Compound & System & Functional & Remark & Result \\
\hline
amorphous Si3N4 with 4.3 NH2 and 4.3 NH per nm² & reaction Mo(CO)6 → MoC6O6(NH2)* (in which the surface's Si-N bond parts, with what it took from the surface in brackets) at a full inhibitor layer of butanoic acid (bound by nPrCOOH + NH2* → C4H7O2* + NH3; 4.3 per nm²), less one molecule per cell,, 1.16 nm² cell, gas at 10 Pa & transition-state theory on rev-vdW-DF2//r²SCAN+rVV10 & not checked against measurements; its edge-sharing tetrahedra may be unusually reactive; one patch of a glass that a learned potential made; the slab has a lower form; with estimated vibrations & log10 of the net rate per site in s⁻¹ at 150 °C, ignoring competing reactions -16.8; log10 of the net rate per site in s⁻¹ at 250 °C, ignoring competing reactions -13.7; log10 of the net rate per site in s⁻¹ at 350 °C, ignoring competing reactions -12.6 \\
hydroxylated m-ZrO₂(1̄11) surface (4.5 bridging OH/nm²) & reaction [C5H7O2]* + MoO2Cl2 → Cl* + [C5H7O2]MoO2Cl* at a full inhibitor layer of acetylacetone (enol) (bound by Hacac + OH* → C5H7O2* + H2O; 3.0 per nm²), 1.33 nm² surface unit cell, gas-phase pressure of 10 Pa & transition-state theory on rev-vdW-DF2//r²SCAN+rVV10 & not checked against measurements; an unconfirmed saddle; the product can fall back, so it assumes a further step that takes 1 s; with estimated vibrations & log10 of the net rate per site in s⁻¹ at 250 °C, ignoring competing reactions -12.6; log10 of the net rate per site in s⁻¹ at 400 °C, ignoring competing reactions -13.1; log10 of the net rate per site in s⁻¹ at 550 °C, ignoring competing reactions -13.4 \\
pristine Ru(0001) & reaction HfCl4 → HfCl3* + Cl* at a full inhibitor layer of thiophene (bound by thiophene → C4H4S*; 2.5 per nm²), less one molecule per cell,, 1.57 nm² surface unit cell, gas-phase pressure of 10 Pa & transition-state theory on r²SCAN+rVV10 & not checked against measurements; an unconfirmed saddle; with estimated vibrations & log10 of the net rate per site in s⁻¹ at 150 °C, ignoring competing reactions 4.2; log10 of the net rate per site in s⁻¹ at 250 °C, ignoring competing reactions 4.1; log10 of the net rate per site in s⁻¹ at 350 °C, ignoring competing reactions 4.1 \\
non-crystalline Al₂O₃ with 7.2 surface OH groups per square nanometer & reaction SiMe2(tBu)(NMe2) → SiMe2(tBu)* + NMe2* (SiMe2(tBu)(NMe2) = (tert-butyl)(dimethylamino)dimethylsilane), 1.11 nm² surface unit cell, gas-phase pressure of 10 Pa & transition-state theory on optB88-vdW//r²SCAN+rVV10 & r2SCAN+rVV10 missed its lab check on sticking probabilities; a lower path may exist; one patch of a glass that a learned potential made; other bonds change too; the slab has a lower form; with estimated vibrations & log10 of the net rate per site in s⁻¹ at 150 °C, ignoring competing reactions -15.7; log10 of the net rate per site in s⁻¹ at 250 °C, ignoring competing reactions -13.4; log10 of the net rate per site in s⁻¹ at 350 °C, ignoring competing reactions -11.9; log10 of the net rate per site in s⁻¹ at 450 °C, ignoring competing reactions -11.0 \\
non-crystalline SiO₂ with 4.1 surface OH groups per square nanometer & reaction O-H* + SiMe3(OMe) → O-SiMe3* + MeOH (SiMe3(OMe) = methoxytrimethylsilane), 1.45 nm² surface unit cell, gas-phase pressure of 10 Pa & transition-state theory on optB88-vdW//r²SCAN+rVV10 & r2SCAN+rVV10 missed its lab check on sticking probabilities; one patch of a glass that a learned potential made; the slab has a lower form & log10 of the net rate per site in s⁻¹ at 150 °C, ignoring competing reactions -7.1; log10 of the net rate per site in s⁻¹ at 250 °C, ignoring competing reactions -6.1; log10 of the net rate per site in s⁻¹ at 350 °C, ignoring competing reactions -5.5; log10 of the net rate per site in s⁻¹ at 450 °C, ignoring competing reactions -5.1 \\
amorphous MoO₃ surface bearing 4.1 OH groups per square nanometer, a model of the native oxide on Mo metal & reaction O-H* + MoO2Cl2 → O-MoO2Cl* + HCl at a full inhibitor layer of (dimethylamino)trimethylsilane (bound by SiMe3(NMe2) + H* → SiC3H9* + C2H7N; 2.7 per nm²), less one molecule per cell,, 1.46 nm² surface unit cell, gas-phase pressure of 10 Pa & transition-state theory on optB88-vdW//r²SCAN+rVV10 & not checked against measurements; a structure isn't fully relaxed; from a constrained structure, not a true saddle; one patch of a glass that a learned potential made; with estimated vibrations & log10 of the net rate per site in s⁻¹ at 250 °C, ignoring competing reactions 1.6; log10 of the net rate per site in s⁻¹ at 400 °C, ignoring competing reactions 1.1; log10 of the net rate per site in s⁻¹ at 550 °C, ignoring competing reactions 0.7 \\
pristine Cu(111) & reaction Hf(NMe2)4 → C8H23HfN4* + H* (by C-H scission; Hf(NMe2)4 = tetrakis(dimethylamido)hafnium) at a full inhibitor layer of HCOOH (bound by HCOOH → CHO2* + ½ H2; 6.7 per nm²), less one molecule per cell,, 1.48 nm² surface unit cell, gas-phase pressure of 10 Pa & transition-state theory on optB88-vdW//r²SCAN+rVV10 & not checked against measurements; an unconfirmed saddle; assumes that the H is carried off; the inhibitors move aside, over an unknown barrier; with estimated vibrations & log10 of the net rate per site in s⁻¹ at 150 °C, ignoring competing reactions 4.1; log10 of the net rate per site in s⁻¹ at 250 °C, ignoring competing reactions 4.1; log10 of the net rate per site in s⁻¹ at 350 °C, ignoring competing reactions 4.0 \\
pristine Mo(110) & reaction [C5H4N]* + Mo(PhEt)2 → [C5H4N]Mo(PhEt)* + PhEt (Mo(PhEt)2 = bis(ethylbenzene)molybdenum) at a full inhibitor layer of pyridine (bound by pyridine → C5H4N* + ½ H2; 4.6 per nm²), 1.54 nm² surface unit cell, gas-phase pressure of 10 Pa & transition-state theory on optB88-vdW//r²SCAN+rVV10 & not checked against measurements; a structure isn't fully relaxed; from a constrained structure, not a true saddle; with estimated vibrations & log10 of the net rate per site in s⁻¹ at 150 °C, ignoring competing reactions -28.3; log10 of the net rate per site in s⁻¹ at 250 °C, ignoring competing reactions -23.3; log10 of the net rate per site in s⁻¹ at 350 °C, ignoring competing reactions -19.9 \\
pristine W(110) & reaction Mo(C6H6)2 → C12H11Mo* + H* (by C-H scission) at a full inhibitor layer of butanethiol (bound by BuSH → C4H9* + S* + ½ H2; 2.7 per nm²), 1.48 nm² surface unit cell, gas-phase pressure of 10 Pa & transition-state theory on rev-vdW-DF2//r²SCAN+rVV10 & not checked against measurements; a structure isn't fully relaxed; assumes that the H is carried off; from a constrained structure, not a true saddle; the inhibitors move aside, over an unknown barrier; the top may be a constrained point on the way into the layer; the true top may be higher; with estimated vibrations & log10 of the net rate per site in s⁻¹ at 150 °C, ignoring competing reactions -13.8; log10 of the net rate per site in s⁻¹ at 250 °C, ignoring competing reactions -11.3; log10 of the net rate per site in s⁻¹ at 350 °C, ignoring competing reactions -9.6 \\
dimerized Si(100)-(2×1) surface saturated with one Cl atom per dimer atom & reaction GeCl4 → GeCl3* + Cl* (opening one of the surface's Si-Si bonds), 1.18 nm² surface unit cell, gas-phase pressure of 10 Pa & transition-state theory on HSE06-D3(BJ)//r²SCAN+rVV10 & r2SCAN+rVV10 missed its lab check on sticking probabilities; a higher saddle may lie on the way; its electronic state is in doubt; the product can fall back, so it assumes a further step that takes 1 s; the saddle covers only part of the step & log10 of the net rate per site in s⁻¹ at 150 °C, ignoring competing reactions -26.9; log10 of the net rate per site in s⁻¹ at 250 °C, ignoring competing reactions -24.2; log10 of the net rate per site in s⁻¹ at 350 °C, ignoring competing reactions -22.3; log10 of the net rate per site in s⁻¹ at 450 °C, ignoring competing reactions -21.0 \\
amorphous HfO2 with 6.7 OH per nm² & reaction O-H* + Hf(NEtMe)4 → O-Hf(NEtMe)3* + HNEtMe (Hf(NEtMe)4 = tetrakis(ethylmethylamido)hafnium) at a full inhibitor layer of butanethiol (bound by BuSH + OH* → C4H9S* + H2O; 3.3 per nm²), 1.19 nm² cell, gas at 10 Pa & transition-state theory on r²SCAN+rVV10 & not checked against measurements; a surface atom is drawn up, over an unknown barrier; from a constrained structure, not a true saddle; one patch of a glass that a learned potential made; the separated products may be too high; with estimated vibrations & log10 of the net rate per site in s⁻¹ at 150 °C, ignoring competing reactions -14.8; log10 of the net rate per site in s⁻¹ at 250 °C, ignoring competing reactions -13.4; log10 of the net rate per site in s⁻¹ at 350 °C, ignoring competing reactions -12.4 \\
OH-terminated a-WO₃ (4.1 OH/nm²) as a model for tungsten native oxide & reaction MoCp2H2 → MoH(C5H5)2* + H* (MoCp2H2 = bis(cyclopentadienyl)dihydridomolybdenum), 1.46 nm² surface unit cell, gas-phase pressure of 10 Pa & transition-state theory on optB88-vdW//r²SCAN+rVV10 & r2SCAN+rVV10 missed its lab check on sticking probabilities; a higher saddle may lie on the way; an unconfirmed saddle; one patch of a glass that a learned potential made; the product can fall back, so it assumes a further step that takes 1 s; with estimated vibrations & log10 of the net rate per site in s⁻¹ at 150 °C, ignoring competing reactions -8.4; log10 of the net rate per site in s⁻¹ at 250 °C, ignoring competing reactions -7.5; log10 of the net rate per site in s⁻¹ at 350 °C, ignoring competing reactions -8.5; log10 of the net rate per site in s⁻¹ at 450 °C, ignoring competing reactions -9.3 \\
bare C54-phase TiSi₂(001) & reaction aniline → NHPh* + H* (by N-H scission, with further changes of bonds), 1.57 nm² surface unit cell, gas-phase pressure of 10 Pa & transition-state theory on optB88-vdW//r²SCAN+rVV10 & r2SCAN+rVV10 missed its lab check on sticking probabilities; assumes that the H is carried off; includes a rearrangement of the surface; other bonds change too; the slab has a lower form & log10 of the net rate per site in s⁻¹ at 150 °C, ignoring competing reactions 2.7; log10 of the net rate per site in s⁻¹ at 250 °C, ignoring competing reactions 4.2; log10 of the net rate per site in s⁻¹ at 350 °C, ignoring competing reactions 4.3; log10 of the net rate per site in s⁻¹ at 450 °C, ignoring competing reactions 4.1 \\
non-crystalline Ta₂O₅ with 4.7 surface OH groups per square nanometer & reaction O-H* + HfCpCl3 → O-Hf(C5H5)Cl2* + HCl (HfCpCl3 = trichloro(cyclopentadienyl)hafnium), 1.27 nm² surface unit cell, gas-phase pressure of 10 Pa & transition-state theory on optB88-vdW//r²SCAN+rVV10 & r2SCAN+rVV10 missed its lab check on sticking probabilities; includes a surface proton's move; one patch of a glass that a learned potential made; other bonds change too; the slab has a lower form; with estimated vibrations & log10 of the net rate per site in s⁻¹ at 150 °C, ignoring competing reactions 3.8; log10 of the net rate per site in s⁻¹ at 250 °C, ignoring competing reactions 4.1; log10 of the net rate per site in s⁻¹ at 350 °C, ignoring competing reactions 4.1; log10 of the net rate per site in s⁻¹ at 450 °C, ignoring competing reactions 4.0 \\
TiN(100) (clean surface) & reaction [C2H3O2]* + Zr(NMe2)4 → NMe2* + [C2H3O2]Zr(NMe2)3* (Zr(NMe2)4 = tetrakis(dimethylamido)zirconium) at a full inhibitor layer of acetic acid (bound by AcOH → C2H3O2* + ½ H2; 5.6 per nm²), less one molecule per cell,, 1.78 nm² surface unit cell, gas-phase pressure of 10 Pa & transition-state theory on r²SCAN+rVV10 & not checked against measurements; from a constrained structure, not a true saddle; its electronic state is in doubt; the product can fall back, so it assumes a further step that takes 1 s; the top may be a constrained point on the way into the layer; with estimated vibrations & log10 of the net rate per site in s⁻¹ at 150 °C, ignoring competing reactions -12.4; log10 of the net rate per site in s⁻¹ at 250 °C, ignoring competing reactions -14.0; log10 of the net rate per site in s⁻¹ at 350 °C, ignoring competing reactions -15.0 \\